Crystal	System	Theory	Remark	Energy of the transition state less that on the clean surface, both relative to the gas [eV]
reaction Ru(C6H6)(chd)* → Ru(chd)* + C6H6* on Ru(0001) precovered with 5.0 O per nm²	1.59 nm² cell, chd: 1,3-cyclohexadiene	optB88-vdW//rev-vdW-DF2	the same calculation in rev-vdW-DF2 missed its lab check on clean surfaces' barriers; the clean surface's value is doubtful; DFT didn't follow the whole path; the saddle is mainly another motion than the bond's breaking	0.21
reaction Mo(N(CH3)2)4* + O* → Mo(CH3NCH2)(N(CH3)2)3* + OH* on Mo(110) precovered with 4.6 O per nm²	periodic surface cell of 1.75 square nanometres	optB88-vdW//rev-vdW-DF2	the same calculation in rev-vdW-DF2 missed its lab check on clean surfaces' barriers; the clean surface's cell may differ in width	0.52